crystal, space group, theory, magnetic moment [μB/atom]
LuNiBi, "P63mc, No. 186", r²SCAN, 0.00